{"compound": "TiN(111), with a full layer of O in the places of the next N, and H on one O in three", "system": "reaction O-H* + SiMe3(NMe2) → O-SiMe3* + HNMe2 (first ligand exchange), 0.93 nm² cell", "method": "rev-vdW-DF2//r2SCAN+rVV10", "remark": "r2SCAN+rVV10 missed its lab check on barriers; a higher saddle may lie on the way; the saddle covers only a later part of the step; the saddle covers only part of the step", "backward barrier from the adsorbed products [eV]": 1.48}
{"compound": "α-cristobalite SiO2(101) with a single-silanol surface concentration of 4.9 × 10¹⁴ cm⁻²", "system": "reaction O-H* + O-Sn(NMe2)3* → (O)2Sn(NMe2)2* + HNMe2 (later ligand exchange; following O-H* + Sn(NMe2)4 → O-Sn(NMe2)3* + HNMe2; the grafted Sn is bonded to one O of the surface), 1.63 nm² cell", "method": "rev-vdW-DF2//r2SCAN+rVV10", "remark": "r2SCAN+rVV10 missed its lab check on barriers; a higher saddle may lie on the way; the saddle covers only a later part of the step; the saddle covers only part of the step", "backward activation energy from the adsorbed product complex [eV]": 0.26}
{"compound": "Si dangling bond (back-bonded to two Ge and one Si) near the HfO2/SiO2/Si0.75Ge0.25(001) interface with Si0.75Ge0.25 strained to Si", "system": "0.6 Å into the Si0.75Ge0.25 from interface 4, the lower (001) face of Si0.75Ge0.25 against SiO2, total charge -1, reaction: Si-H → bare Si + H in a nearby bond", "method": "HISS", "remark": "one path at one site in one model; the bonds that change differ from those named; the same calculation in HSE06 missed its lab check", "energy of the transition state relative to the final state [eV]": 0.61}
{"compound": "(2×1) Si(100) with one bromine atom chemisorbed on each atom of the surface dimers", "system": "etch step (*Si)2(*SiBr)SiBr + H2O(g) → (*Si)2(*SiBr)Si(OH) + HBr(g) (H2O replacing Br), 1.18 nm² cell", "method": "HSE06-D3(BJ)//r2SCAN+rVV10", "remark": "r2SCAN+rVV10 missed its lab check on barriers; a higher saddle may lie on the way; the saddle covers only a later part of the step; the saddle covers only part of the step; the saddle may be that of another motion", "backward barrier from the surface-bound products [eV]": 0.64}
{"compound": "OH/H-terminated AlN(10-10) (one OH per surface Al, one H per surface N)", "system": "etch step *Al + *NH + HF(g) + HF(g) → *Al-F + *NH-H + HF(g) (HF splitting its H-F bond over Al and NH, with a second HF as the proton's relay), 0.93 nm² cell", "method": "RPBE//r2SCAN+rVV10", "remark": "not checked against measurements; a higher saddle may lie on the way; other bonds change too; the saddle covers only a later part of the step; the saddle covers only part of the step; the surface is metastable, as it has a lower form", "backward barrier from the surface-bound products [eV]": 0.02}
{"compound": "pristine InAs(110)", "system": "etch step *In + *AsH2 + HF(g) → *In-F + AsH3(g) (HF turning AsH2 into AsH3; once the site has reacted with 2 HF), 1.57 nm² cell", "method": "rev-vdW-DF2//r2SCAN+rVV10", "remark": "not checked against measurements; a higher saddle may lie on the way; the saddle covers only a later part of the step; the saddle covers only part of the step", "backward barrier from the surface-bound products [eV]": 0.03}
{"compound": "clean (111) surface of Al", "system": "reaction Ta(NMe2)5 → Ta(NMe2)4* + NMe2* (dissociative adsorption), 1.10 nm² cell", "method": "rev-vdW-DF2//r2SCAN+rVV10", "remark": "r2SCAN+rVV10 missed its lab check on barriers; a lower path may exist; a structure isn't fully relaxed; the saddle may be that of another motion", "ΔE‡_rev [eV]": 0.22}
{"compound": "fluorinated β-Ga2O3(010) (2.9 nm⁻² terminal F, 8.7 nm⁻² bridging F)", "system": "etch step *GaF2 + *O + HF(g) + H2O(g) → *GaF2-F + *O-H + H2O(g) (HF splitting its H-F bond over GaF2 and O, with H2O as the proton's relay), at a site with one Ga that starts bonded to F at 1.75, F at 1.99, O at 1.87, O at 1.87 and O at 2.05 Å, 1.37 nm² cell", "method": "HSE06-D3(BJ)//r2SCAN+rVV10", "remark": "not checked against measurements; a barrierless path may exist; a higher saddle may lie on the way; the product is barely a minimum; the surface is metastable, as it has a lower form", "backward barrier from the surface-bound products [eV]": 0.02}
{"compound": "a Ga dangling bond (backed by three As) near the interface of Al2O3 on In0.5Ga0.5As(110)", "system": "1.2 Å into the In0.5Ga0.5As from interface 1, the upper (110) face of In0.5Ga0.5As against Al2O3, total charge +1, reaction: Ga-H → bare Ga + H in a nearby bond", "method": "HSE", "remark": "one path at one site in one model; the bonds that change differ from those named; not checked against measurements", "energy of the transition state relative to the final state [eV]": 0.29}
{"compound": "RuAl(110) with 1.0 F per square nanometre adsorbed on its terrace", "system": "etch step *RuF + *F → RuF2(g) (the Ru is an adatom, and takes F from the terrace), 1.00 nm² cell", "method": "r2SCAN+rVV10", "remark": "not checked against measurements; r2SCAN+rVV10's magnetism here may be an artefact; the product is barely a minimum", "backward barrier from the adsorbed product state [eV]": 0.02}
{"compound": "bare GaAs(110)", "system": "etch step *GaCl + Cl2(g) → *GaCl-Cl + Cl (on 1 As), where Cl is shared with Ga (Cl2 splitting its Cl-Cl bond; once the site has reacted with 1 Cl2), 1.35 nm² cell", "method": "HSE06-D3(BJ)//r2SCAN+rVV10", "remark": "not checked against measurements; a barrierless path may exist; a higher saddle may lie on the way; a lower path may exist; the molecule first splits at other atoms; the saddle covers only a later part of the step; the saddle covers only part of the step", "backward activation energy Ea,b [eV]": 0.18}
{"compound": "O vacancy in the vicinity of the a-SiO2/a-Al2O3 interface", "system": "0.9 Å into the amorphous SiO2 from interface 1, total charge 0, reaction: Si-Si + H2O → Si-OH + H-Si", "method": "HISS", "remark": "one path at one site in one model; an end point may not be fully relaxed; more than one step, with one saddle converged; the path dips below its end; the products have a lower arrangement; not checked against measurements", "energy of the transition state relative to the final state [eV]": 1.48}